First-principles data

AlN, nearest-neighbor Si_Al–V_Al pair, charge 0, spin 1, about C1 symmetry, nucleus: Al with 4 N at 1.86 to 1.92 Å, 5.03 Å from the atom with the most spin
functional: r²SCAN on HSE06 geometries
remark: the isotropic part lacks core polarization
isotropic component of the aluminum-27 hyperfine interaction: -14.8 MHz
²⁷Al anisotropic hyperfine constant b (A∥ = a + 2b): 0.51 MHz